{"compound": "α-alumina", "space_group": "R-3c", "system": "defect pair of the Al vacancy and Si replacing Al (VAl–SiAl), Q = 0, S = 1, ~C1", "method": "DD-PBE0 on HSE06 geometries", "N↑ − N↓ summed over all Al atoms [electrons]": -0.03, "N↑ − N↓ summed over all O atoms [electrons]": 2.03, "N↑ − N↓ summed over all Si atoms [electrons]": 0.00}
{"compound": "2H-aluminum nitride", "system": "Al interstitial (Al_i), 0 charge state, S = 1/2, symmetry close to Cs", "method": "DD-PBE0 on HSE06 geometries", "N↑ − N↓ summed over all Al atoms [electrons]": 0.65, "N↑ − N↓ summed over all N atoms [electrons]": 0.35}
{"compound": "quartz (silica)", "space_group": "P3_221", "system": "defect pair of Ge replacing Si and Al replacing Si (GeSi–AlSi), q = 0, S = 1/2, approximately C1 symmetry", "method": "HSE06 hybrid DFT", "remark": "HSE06, which gave the structure, may spread the hole too far", "N↑ − N↓ summed over all Al atoms [electrons]": -0.01, "N↑ − N↓ summed over all Ge atoms [electrons]": -0.01, "N↑ − N↓ summed over all O atoms [electrons]": 1.02, "N↑ − N↓ summed over all Si atoms [electrons]": 0.00}
{"compound": "diamond cubic Si", "space_group": "Fd-3m", "system": "Al on Si's site next to interstitial Co, charge 0, spin 1, about C3v symmetry", "method": "r²SCAN on HSE06 geometries", "N↑ − N↓ summed over all Al atoms [electrons]": 0.07, "N↑ − N↓ summed over all Co atoms [electrons]": 1.62, "N↑ − N↓ summed over all Si atoms [electrons]": 0.31}